DFT results

pristine Mo(110), surface Mo atom (bonded to 10 Mo, and to Al of the adsorbate; level with the adsorbate-free surface's top heavy atom; one of 3 alike) beside reacted AlHMe2 (split into CH3Al (on Mo), H (on Mo) and CH3 (on Mo)), coverage 0.89 per nm²; r2SCAN+rVV10 (remark: other products may be lower); smallest bond length d(Mo–Mo): 2.65 Å; longest Mo–Mo bond length: 3.22 Å; d(Mo–Al_ads): 2.64 Å